Hg2GeSiAs4 (I-4) by r2SCAN with spin-orbit coupling -> inversion energy by r2SCAN (negative if inverted) -0.31 eV
SnGe2As3 (C2/m) by r2SCAN with spin-orbit coupling -> inversion energy by r2SCAN (negative if inverted) 0.28 eV